First-principles data

formula; space group; system; theory; remark; ΔHf [eV atom⁻¹]
tetragonal SrIr2Si2; P4/nmm, no. 129; -; SCAN+rVV10; doubtful: it includes the strain energy of another functional's geometry; -0.90
orthorhombic YLuO3; Pnma, no. 62; -; MACE-MPA-0 (machine-learned potential); -; -3.72
tetragonal NbPdZn2; P4/mmm, no. 123; -; HSE06; doubtful: it includes the strain energy of another functional's geometry; -0.35
tetragonal SrPtGa3; I4mm, no. 107; -; MS0; doubtful: it includes the strain energy of another functional's geometry; -0.73
tetragonal Al5P2Sb3; I-4m2, no. 119; -; PBEsol; -; -0.24
orthorhombic Cs8AgAuBr6; Immm, no. 71; -; AM05; doubtful: it includes the strain energy of another functional's geometry; -1.35
hexagonal SrRh2; P63/mmc, no. 194; -; r2SCAN; -; -0.26
orthorhombic LuAlSi; Cmcm, no. 63; -; HSE06; doubtful: it includes the strain energy of another functional's geometry; -0.64
rhombohedral BaAu2Sn; R-3m, no. 166; -; PBEsol; -; -0.56
rhombohedral Sc2Au4ZnGa; R-3m, no. 166; -; r²SCAN+SOC; doubtful: it includes the strain energy of another functional's geometry; -0.66
monoclinic ZrTi2Sn2Se10; C2/m, no. 12; 2D sheet, 1L; rev-vdW-DF2; -; -0.75
orthorhombic Ca2Zn2S3O; Pmm2, no. 25; -; r²SCAN+rVV10; doubtful: it includes the strain energy of another functional's geometry; -1.66
tetragonal Mg5Sc4; I4/mmm, no. 139; -; HSE06; -; -0.04
CaFe2SiP; I4mm; -; WC; doubtful: it includes the strain energy of another functional's geometry; -0.72
monoclinic FePt2Au3; Cm, no. 8; -; PBEsol; -; 0.03
LaRhPdSbAs; P4/nmm; -; PBEsol; -; -1.00